| Formula | System | Method | Remark | Result |
|---|---|---|---|---|
| initially bare monoclinic HfO2(-111), then modified (O replaced by S: 3.1 per nm²) | recoil ejection of S from the surface, kick along the outward normal to the S atom, which has 2 S-Hf bonds to the surface and is outermost, 1.31 nm² cell at 0 K | r2SCAN+rVV10 on r2SCAN geometries | not checked against measurements | frozen-atom removal energy (to take neutral S far away with every atom frozen) 7.30 eV |
| copper (110) (clean starting surface, added bromine coverage 11.2 nm⁻²) | recoil ejection of Br from the surface, bromine at the very top of the slab, attached through 2 Br–Cu bonds, recoiling perpendicularly outward, 0 K, 0.72 nm² cell | r2SCAN meta-GGA | this method missed its lab check on differences between elements' cohesive energies | frozen-atom removal energy (to take neutral Br far away with every atom frozen) 3.70 eV |
| Si(100)-(2×1), with one H on each dimer atom, then modified (added HCl: 5.1 per nm²) | recoil ejection of Cl from the surface, kick along the outward normal to the Cl atom, which has 1 Cl-Si bond to the surface and is outermost, 1.18 nm² cell at 0 K | r2SCAN+rVV10 on r2SCAN geometries | the same calculation in r2SCAN missed its lab check on differences between elements' cohesive energies | frozen-atom removal energy (to take neutral Cl far away with every atom frozen) 4.56 eV |
| non-crystalline InGaZnO₄ with OH, in reconstructed form | recoil ejection of Ga from the surface, PKA: Ga with 4 Ga–O bonds to the surface, depth from topmost atom: 1.74 Å, direction: outward normal, cell: 1.16 nm², temperature: 0 K | r2SCAN meta-GGA | not checked against measurements; a learned potential made the glass | frozen-atom removal energy (to take neutral Ga far away with every atom frozen) 11.51 eV |
| Si0.5Ge0.5(100)-(2×1), with one H on each dimer atom, then modified (H replaced by F: 6.5 per nm²) | recoil ejection of Si from the surface, kick along the outward normal to the Si atom and not to its ligands, which has 3 Si-F and 1 Si-Ge bonds to the surface or its ligands and lies 0.98 Å below the highest atom, 1.22 nm² cell at 0 K | PBEsol on r2SCAN geometries | not checked against measurements | frozen-atom removal energy (to take neutral Si far away with every atom frozen) 17.96 eV |
| α-cristobalite SiO2(101) with 4.9 Cl per nm² | recoil ejection of Si from the surface, kick along the outward normal to the Si atom, which has 4 Si-O bonds to the surface and lies 3.37 Å below the highest atom, 1.63 nm² cell at 0 K | HSE06 on r2SCAN geometries | not checked against measurements | frozen-atom removal energy (to take neutral Si far away with every atom frozen) 21.44 eV |